{"compound": "rhombohedral Y4AgBiS8", "space_group": "R3m, #160", "method": "r2SCAN+rVV10", "m*_DOS (electrons) [m_e]": 1.2, "NC (300 K) [cm^-3]": 3.1e+19, "splitting between the lowest and second-lowest conduction bands [eV]": 0.00, "hole eff. mass [m_e]": 1.0, "valence band DOS mass [m_e]": 2.8, "valence-band effective DOS at room temperature [cm^-3]": 1.2e+20}
{"compound": "orthorhombic BiGa2SbO8", "space_group": "Cmmm, #65", "method": "r2SCAN", "m*_DOS (electrons) [m_e]": 0.18, "NC (300 K) [cm^-3]": 1.9e+18, "splitting between the lowest and second-lowest conduction bands [eV]": 3.83, "hole eff. mass [m_e]": 1.6, "valence band DOS mass [m_e]": 1.5, "valence-band effective DOS at room temperature [cm^-3]": 4.7e+19}
{"compound": "orthorhombic CrThS3", "space_group": "Pnma, #62", "method": "r2SCAN", "m*_DOS (electrons) [m_e]": 3.3, "NC (300 K) [cm^-3]": 1.5e+20, "energy distance to the next-lowest conduction band with the same spin orientation [eV]": 0.00, "hole eff. mass [m_e]": 5.9, "valence band DOS mass [m_e]": 4.0, "valence-band effective DOS at room temperature [cm^-3]": 2e+20}
{"compound": "orthorhombic RbK2Br3", "space_group": "Immm, #71", "method": "r2SCAN+rVV10", "m*_DOS (electrons) [m_e]": 0.38, "NC (300 K) [cm^-3]": 5.9e+18, "splitting between the lowest and second-lowest conduction bands [eV]": 1.93, "hole eff. mass [m_e]": 3.1, "valence band DOS mass [m_e]": 5.2, "valence-band effective DOS at room temperature [cm^-3]": 3e+20}
{"compound": "Rb2RhBr2F4", "space_group": "I4/mmm", "method": "r2SCAN", "m*_DOS (electrons) [m_e]": 10, "NC (300 K) [cm^-3]": 8.3e+20, "energy distance to the next-lowest conduction band with the same spin orientation [eV]": 1.49, "exchange splitting between the conduction band minima of the two spin channels [eV]": 1.06, "hole eff. mass [m_e]": 2.7, "valence band DOS mass [m_e]": 2.9}
{"compound": "monoclinic CuSnBr3", "space_group": "C2/m, #12", "method": "r2SCAN+rVV10", "m*_DOS (electrons) [m_e]": 1.2, "NC (300 K) [cm^-3]": 3.5e+19, "splitting between the lowest and second-lowest conduction bands [eV]": 0.59, "hole eff. mass [m_e]": 6.5, "valence band DOS mass [m_e]": 8.9, "valence-band effective DOS at room temperature [cm^-3]": 6.6e+20}
{"compound": "SrYAgSeS2", "space_group": "Cmcm", "method": "r2SCAN", "m*_DOS (electrons) [m_e]": 0.99, "NC (300 K) [cm^-3]": 2.5e+19, "splitting between the lowest and second-lowest conduction bands [eV]": 0.19, "hole eff. mass [m_e]": 1.0, "valence band DOS mass [m_e]": 1.7, "valence-band effective DOS at room temperature [cm^-3]": 5.5e+19}
{"compound": "monoclinic RbKIn2Cl4", "space_group": "P2/m, #10", "method": "r2SCAN+rVV10", "m*_DOS (electrons) [m_e]": 0.50, "NC (300 K) [cm^-3]": 8.9e+18, "splitting between the lowest and second-lowest conduction bands [eV]": 0.46, "hole eff. mass [m_e]": 4.7, "valence band DOS mass [m_e]": 4.7, "valence-band effective DOS at room temperature [cm^-3]": 2.6e+20}
{"compound": "CsCeSn2Cl8", "space_group": "P-1", "method": "r2SCAN+U", "m*_DOS (electrons) [m_e]": 18, "NC (300 K) [cm^-3]": 1.9e+21, "energy distance to the next-lowest conduction band with the same spin orientation [eV]": 0.01, "exchange splitting between the conduction band minima of the two spin channels [eV]": 0.78, "valence band DOS mass [m_e]": 20, "valence-band effective DOS at room temperature [cm^-3]": 2.3e+21}
{"compound": "orthorhombic TlCuPu2Se4", "space_group": "Cmcm, #63", "method": "r2SCAN+rVV10", "m*_DOS (electrons) [m_e]": 6.2, "NC (300 K) [cm^-3]": 3.9e+20, "energy distance to the next-lowest conduction band with the same spin orientation [eV]": 0.00, "hole eff. mass [m_e]": 2.1, "valence band DOS mass [m_e]": 2.4, "valence-band effective DOS at room temperature [cm^-3]": 9.3e+19}
{"compound": "tetragonal Mg30ZnNiO32", "space_group": "P4/mmm, #123", "method": "r2SCAN+U", "m*_DOS (electrons) [m_e]": 8.8, "NC (300 K) [cm^-3]": 6.5e+20, "energy distance to the next-lowest conduction band with the same spin orientation [eV]": 0.02, "exchange splitting between the conduction band minima of the two spin channels [eV]": 0.66, "hole eff. mass [m_e]": 1.9, "valence band DOS mass [m_e]": 2.3}
{"compound": "tetragonal LaBiOS2", "method": "r2SCAN+rVV10", "m*_DOS (electrons) [m_e]": 1.2, "NC (300 K) [cm^-3]": 3.1e+19, "splitting between the lowest and second-lowest conduction bands [eV]": 0.00, "hole eff. mass [m_e]": 0.24, "valence band DOS mass [m_e]": 1.2, "valence-band effective DOS at room temperature [cm^-3]": 3.2e+19}
{"compound": "rhombohedral Cs2RbNp3O12", "space_group": "R-3m, #166", "method": "r2SCAN", "m*_DOS (electrons) [m_e]": 19, "NC (300 K) [cm^-3]": 2.1e+21, "splitting between the lowest and second-lowest conduction bands [eV]": 0.01, "hole eff. mass [m_e]": 5.3, "valence band DOS mass [m_e]": 4.8, "valence-band effective DOS at room temperature [cm^-3]": 2.7e+20}
{"compound": "monoclinic Na2ZnSi2S6", "space_group": "Cc, #9", "method": "r2SCAN", "m*_DOS (electrons) [m_e]": 1.6, "NC (300 K) [cm^-3]": 5.1e+19, "splitting between the lowest and second-lowest conduction bands [eV]": 0.11, "hole eff. mass [m_e]": 2.7, "valence band DOS mass [m_e]": 2.5, "valence-band effective DOS at room temperature [cm^-3]": 9.7e+19}
{"compound": "rhombohedral CsAsP2O8", "space_group": "R-3, #148", "method": "r2SCAN", "m*_DOS (electrons) [m_e]": 1.4, "NC (300 K) [cm^-3]": 4.1e+19, "splitting between the lowest and second-lowest conduction bands [eV]": 2.95, "hole eff. mass [m_e]": 3.6, "valence band DOS mass [m_e]": 6.2, "valence-band effective DOS at room temperature [cm^-3]": 3.9e+20}
{"compound": "trigonal RbMnIO6", "space_group": "P312, #149", "method": "r2SCAN", "m*_DOS (electrons) [m_e]": 3.4, "NC (300 K) [cm^-3]": 1.6e+20, "energy distance to the next-lowest conduction band with the same spin orientation [eV]": 0.37, "valence band DOS mass [m_e]": 24, "valence-band effective DOS at room temperature [cm^-3]": 2.9e+21, "energy separation to the next valence band of the same spin [eV]": 0.19}